According to vdW-DF-cx, TaNbO2Br4I2 (No. 8) has a calculated energy band gap of 0.88 eV.
According to PBEsol, Mg2CdZnS4 (No. 160) (remark: doubtful: two programs disagree under PBEsol) has a directional harmonic mean hole mass ⟨1/mh*⟩⁻¹ of 1.173 m₀.
According to EV93, RbAgTl2BrCl3 (Pm) (on the lattice of RbKTl2BrCl3) has a relative permittivity εr (electronic contribution, averaged over directions) of 3.185 and a mean long-wavelength refractive index of 1.785.
At the PBEsol level, Ba4Hf3SnO12 (No. 123) (remark: without LO-TO splitting) shows an ω_max(Γ) of 733 1/cm.
According to WC, B4N2PAs (No. 156) has a calculated energy band gap of 0.00 eV.
According to optPBE-vdW, BaSr3Ni4Si4 (No. 107) has an average DOS within approximately ±0.4 eV of the Fermi level of 0.708 states/eV per atom.
According to vdW-DF2, Pb2SnSSe2 (No. 164) (+2% biaxial strain in the (10-10) plane) has an average volume per atom of 32.2 Å³/atom.
According to LDA, Sn2GeSi9 (No. 156) (+1.2% uniaxial strain along [0001]) has an average DOS within approximately ±0.4 eV of the Fermi level of 0.130 states/eV per atom.
According to MACE-MPA-0 (machine-learned potential), CuInSn2O6 (R3) (remark: without LO-TO splitting) has an ω_max(Γ) of 565 1/cm.
At the PET-MAD-S 1.6 (machine-learned potential) level, SnGe3O8 (No. 10) shows a mean κ_lat (T = 300 K) of 27.14 W/m-K and an average κL at 300 K (isotopically pure) of 28.26 W/m-K.
At the PBEsol level, Mg3CdCu2 (P4/mmm) shows an average DOS within approximately ±0.2 eV of the Fermi level of 0.286 states/eV per atom, a polycrystalline shear modulus in the Voigt-Reuss-Hill approximation of 28.97 GPa, a VRH Young's modulus of 75.69 GPa, a C11 of 80.27 GPa, a C12 of 59.63 GPa and a C13 of 58.70 GPa.
According to DSH, AlB4N5 (I-4) (+3% biaxial strain in the (001) plane) has a calculated minimum direct band gap of 7.156 eV.
According to HSE06, SrSF6 (No. 12) has an average electron effective mass of 1.23 m₀.
According to PET-OMat-S (machine-learned potential), Mg2Zn5STe6 (No. 160) has an average volume per atom of 29.5 Å³/atom.
According to GW (G₀W₀@r2SCAN), CaHfO3 (Cmcm) has a calculated energy band gap of 5.12 eV.
At the r2SCAN level, LaAlSn2 (No. 164) shows an average volume per atom of 28.5 Å³/atom.